| Formula | Space group | System | Method | Remark | Result |
|---|---|---|---|---|---|
| fcc Al | - | Ru_Al center | DFT-r2SCAN | the same calculation in PBEsol missed its lab check | principal value of the isotropic elastic dipole tensor, P (positive = expansive) -4.5 eV |
| wurtzite AlN | P6₃mc | B_Al center, M_tot = 1 μ_B at q = +1, M_tot = 0 μ_B at q = 0 | DFT-HSE06 | - | (0/+) charge transition level above the VBM 0.54 eV; (0/+) charge transition level below the CBM 5.05 eV |
| gas-phase dissociation PMe2(iPr)⁺ → PMe(iPr)⁺ + CH3 | - | - | ωB97M-V//ωB97X-D3(BJ) | not checked against measurements | reaction energy for dissociation at 0 K 2.77 eV |
| Pca2₁ HfO₂ with 3.12% Mg on cation sites, compensated by vacancies on 1.56% of O sites | - | fully relaxed (zero stress), one Hf₃₁MgO₆₃ SQS realization, single ferroelectric domain, Voigt axes 1 ∥ long lattice vector and 3 ∥ P counted from fluorite | DFT-r2SCAN | not checked against measurements | stiffness tensor element c44 90 GPa; stiffness tensor element c55 84 GPa; stiffness tensor element c66 125 GPa |
| W at the coincidence-site interface joining Ru(0001) to TiN(001) | - | 1.01 nm² of interface per solute atom, surface cell ratio 16:11, relative rotation 4.3°, residual TiN strain 3.1% / -0.2% | DFT-r2SCAN | not checked against measurements; an idealized interface, with no sites tried inside the TiN | impurity segregation energy from substitutional solution in bulk ruthenium, energetically most favourable site (negative if bound) -0.38 eV |
| wurtzite GaN | P6₃mc | O_N–Fᵢ pair, charge 0, atom: F with 5 Ga at 1.89 to 2.42 Å, 1 O at 2.22 Å and 4 N at 2.38 to 2.45 Å, part of the defect | r2SCAN ΔSCF | such values missed their lab check, which had only other elements | F 1s XPS chemical shift vs. F on the N site (q = +2) -2.86 eV; initial-state F 1s binding-energy shift with respect to the F_N defect with charge +2 -3.31 eV; final-state component of the F 1s CLS (vs. F_N with q = +2) 0.45 eV |
| the gas-phase dissociation SnH2(AsH3) → SnH2 + AsH3 | - | - | CCSD(T)//ωB97X-D3(BJ) | not checked against measurements | D_0 0.47 eV |
| melt-quenched amorphous InGaZnO₄ (quench rate 3 K/ps) | - | In atom (bonded to 5 O; 3.50 Å from the defect) at an O vacancy holding one H (charge +1; as H on metal; the missing O was bonded to 1 In, 1 Ga and 2 Zn; nearest metals Ga at 1.9 Å, Zn at 2.1 Å, Zn at 2.5 Å, In at 2.6 Å and Ga at 3.5 Å) | LAK on r2SCAN geometries | such values missed their lab check, which had only other elements; a learned potential made the glass | ¹¹⁵In quadrupolar coupling constant C_Q 180 MHz |
| gaseous SnBrI | - | name: bromoiodotin | ωB97M-V without VV10//ωB97X-D3(BJ) | - | μ 2.67 D |
| hexagonal NiSb | - | (0001)-oriented single crystal, current in the (0001) plane at 90° to [112̄0], completely diffuse boundary scattering at the surfaces | r2SCAN + a Boltzmann size-effect model | not checked against measurements; its bulk resistivity comes from a calculation that missed its lab check | 295 K resistivity of a square nanowire, 5 nm × 5 nm cross-section 30.6 μΩ-cm; 295 K resistivity of a square nanowire, 10 nm × 10 nm cross-section 19.1 μΩ-cm; 295 K resistivity of a square nanowire, 20 nm × 20 nm cross-section 13.2 μΩ-cm |
| the reaction Ru(C2H4)Cl(CO)3* → RuCl(CO)3* + C2H4* on Ru(0001) | - | - | optB88-vdW//rev-vdW-DF2 | this method puts whole depositions too far uphill; a ligand is bound by another atom than usual | reaction energy for separately adsorbed reactants and products -0.40 eV |
| bare Cu2O(111) | - | ordered monolayer of the carboxylic acid C19H38O2 (R-COOH → RCOO* + H*, R = octadecyl, H* on a surface anion), 4.84 molecules per nm², 3 per cell | optB88-vdW on rev-vdW-DF2 geometries | this kind of calculation missed its lab check; such changes were mostly too negative; a non-stoichiometric surface may be more stable; not every molecule is bonded to the surface; protons moved, so the layer isn't quite the equation's product; includes a rearrangement of the surface | surface-dipole contribution to the work function change on coating (vacuum-level step, no band bending) -1.55 eV |
| gaseous PBr2⁻ | - | singlet, anion of: phosphorus dibromide | ωB97X-D3(BJ) | - | ZPVE 0.051 eV |
| fragmentation of adsorbed SiHCH₃ into CH₃ and SiH adspecies on Si-terminated t-WSi₂(112) | - | - | rev-vdW-DF2 | not checked against measurements | reaction energy for separately adsorbed reactants and products -0.24 eV |
| Ti segregant at the N-terminated Mo(110)/TiN(111) coincidence interface | - | 0.98 nm² of interface per solute atom, surface cell ratio 14:13, relative rotation 0.8°, residual TiN strain 0.2% / -2.7% | RPBE | the same calculation in r2SCAN missed its lab check; an idealized interface, with no sites tried inside the TiN; the fracture surfaces are metastable | free-surface minus interface segregation energy per solute atom (Rice-Wang, negative = embrittling), with the solute on the Mo fracture surface 0.98 eV |
| (112̄2) TB in WC-type MoP | - | - | RPBE | not checked against measurements | excess energy of the grain boundary per unit area 0.953 J/m^2 |
| the reaction Al(CH3CH(CH2)CH3)2* + TaBr5* → Al(CH3CH(CH2)CH3)2Br* + TaBr4* on Al-terminated Al3Ta(110) | - | - | r2SCAN+rVV10//rev-vdW-DF2 | this method puts whole depositions too far uphill | reaction energy for separately adsorbed reactants and products -1.37 eV |
| gaseous GeMe(NH2)3⁺ | - | doublet, cation of: triamino(methyl)germane | ωB97X-D3(BJ) | - | Ge partial atomic charge (Hirshfeld) 0.61 e; Hirshfeld fragment charge of the CH3 ligand 0.07 e; minimum Hirshfeld fragment charge q(NH₂) of one amido ligand -0.01 e; maximum Hirshfeld charge among the amido ligands 0.17 e; Ge Hirshfeld spin population 0.01; methyl Hirshfeld spin population 0.00 |
| amorphous GaZnO_x (Ga/Zn = 2/1) | - | O atom (bonded to 2 Ga and 1 Zn; 3.80 Å from the defect) at an O vacancy (charge +2; the missing O was bonded to 3 Ga; nearest metals Ga at 2.2 Å, Ga at 2.2 Å, Ga at 2.8 Å, Ga at 3.3 Å and Zn at 3.4 Å) | DFT-r2SCAN | not checked against measurements; a learned potential made the glass; includes a lasting rearrangement of the glass; without the cell's charged background, about 0.2 eV higher per unit of positive charge; with the core hole its sign may differ | O 1s BE shift (initial state only) vs. mean O BE of the defect-free film -0.46 eV; defect-induced initial-state shift in the O 1s binding energy of the same atom -0.04 eV |
| clean Co(0001) | - | reaction Ru(dmbd)(CO)3 → Ru(CO)3* + dmbd* (Ru(dmbd)(CO)3 = tricarbonyl(2,3-dimethylbutadiene)ruthenium), surface cell area 0.84 nm² | rev-vdW-DF2//r2SCAN+rVV10 | not checked against measurements | ΔE_rxn (separated reactants → adsorbed products) -2.63 eV |
| gas-phase reaction AlCl2(NHEt) → AlCl2(NH2) + C2H4 | - | - | CCSD(T)//PBE0-D3(BJ) | not checked against measurements | ΔrH(298 K) 60.0 kJ/mol |
| gas-phase dissociative ionization e⁻ + HfMeF2 → HfMeF⁺ + F + 2 e⁻ | - | - | ωB97M-V//ωB97X-D3(BJ) | not checked against measurements | thermodynamic threshold (T = 0 K) 13.74 eV |
| clean Rh(111) | - | surface Rh atom (bonded to 9 Rh, and to O of the adsorbate; 0.1 Å above the adsorbate-free surface's top heavy atom) beside the adsorbed product of the step W(CO)5* → W(CO)4* + CO* (earlier: W(CO)6 dissociates at its bond to CO), areal coverage of 1.01 per square nanometer | r2SCAN on r2SCAN+rVV10 geometries | the product may have lower forms | ground-state Bader charge of Rh 0.10 e; Bader charge of Rh with the core hole (hole charge included) -0.03 e |
| the reaction Al(N(CH3)2)(C2H5)* → Al(C2H5)* + N(CH3)2* on Al/Sc-terminated Al3Sc(111) | - | - | RPBE//rev-vdW-DF2 | the saddle has no imaginary mode on a rigid slab | ETS − EIS, with the adsorbed reactant as initial state 0.56 eV |
| gaseous Co(C2H4)⁻ | - | triplet, anion of: (ethylene)cobalt | r2SCAN-D4//ωB97X-D3(BJ) | the singlet is spin-contaminated, so the true gap may differ much; a ground state's spin is unsure | singlet–triplet splitting ΔEST (singlet minus triplet, no ZPE) 0.25 eV |
| gas-phase reaction GaMe3(OMe2) → GaMe3 + Me2O | - | - | ωB97M-V//PBE0-D3(BJ) | this method missed its lab check | bond-breaking enthalpy at 298 K 52.8 kJ/mol; Gibbs free energy of reaction at 298 K and 1 bar 7 kJ/mol; Gibbs free energy of reaction at 500 K and 1 bar -24 kJ/mol; Gibbs free energy of reaction at 700 K and 1 bar -53 kJ/mol |
| alpha-quartz SiO2 | P3221 | Ir on Si's site | G0W0 from r2SCAN + r2SCAN relaxation energies | spin-orbit coupling matters here, and is left out; less sure for a partly filled d or f shell; an unsure finite-size correction; a charge may not be stable; the host's gap may be too narrow; not converged with the cell's size; not checked against measurements | (3-/2-) charge transition level above the VBM 8.30 eV; (4-/3-) charge transition level above the VBM 8.46 eV |
| OH⁻-induced splitting of the Ga–O bond in a water-solvated gallium silicate cluster (Ga(OH)₂(H₂O)-OSi(OH)₃) | - | hydrolytic pathway, 1 M etchant, 3 added explicit waters | PBE0-D3(BJ)/SMD//B3LYP-D4 | this method missed its lab check; includes the metal's uptake of water; the metal may hold too few waters; forms with a further bridge, which can be much lower, were left out | reactant-complex free energy at 25 °C, referenced to the free reactants -71.3 kJ/mol; Gibbs energy of the transition state relative to the separated reactants (Ga-O breaks and 2 H transfers, 25 °C) -10.2 kJ/mol; free energy of the product complex with respect to the isolated reactants at 25 °C -57.9 kJ/mol |
| (110)/(114)[11̄0] asymmetric tilt CSL boundary (Σ = 3) in B1-phase MgO | - | - | DFT-r2SCAN | - | shortest Mg–Mg interatomic distance 2.54 angstrom; shortest magnesium-oxygen distance 1.86 angstrom; shortest O–O interatomic distance 2.80 angstrom |
| anatase polymorph of TiO₂ with 1 O-site vacancy and substitution of 1 Ti by Ba per 8 formula units | - | most stable configuration found, cell and ions fully relaxed, Cm symmetry | HSE06 on r2SCAN+rVV10 geometries | not checked against measurements; the anatase cell is probably only metastable; the anatase cell is partly reconstructed; functionals give different space groups | theoretical bandgap 3.62 eV |
| YNi2Al3 | P6/mmm | r2SCAN structure | LAK | - | Fermi velocity averaged over the Fermi surface 5.60 ×10⁵ m/s |
| antipolar orthorhombic (Pbca) Hf₀.₅Zr₀.₅O₂ co-doped with 6.25 cat.% Sc and 6.25 cat.% Ta | - | fully relaxed Hf₁₄Zr₁₄Sc₂Ta₂O₆₄ supercell, one special quasi-random structure | DFT-r2SCAN | not checked against measurements | relative energy with respect to the ferroelectric Pca2_1 phase -11.6 meV per formula unit |